Computed values

* BaMo2O2(P2O7)2 (#14): r2SCAN+U elastic shear modulus 41 GPa, Young's modulus E 102 GPa
* CrI2 (I41/amd): HSE06 computed bandgap energy 2.4 eV
* ScGaTe2Se (#14): r2SCAN+rVV10 ΔH_f -1.1 eV/atom
* SrCO3 (#63), (111) surface: r2SCAN γ_surf 0.3 J/m²
* AuGaSiO5 (#62): r2SCAN cell volume per atom 14 Å³/atom
* LiMnAs (F-43m): r2SCAN+rVV10 ΔH_f -0.6 eV/atom
* Sr2AlS3 (#4): r2SCAN crystallographic density D_x 3.12 g cm⁻³, cohesive energy per atom 4.60 eV/atom
* InNbF8 (Cmmm): r2SCAN+rVV10 net spin moment 0.0 μB per atom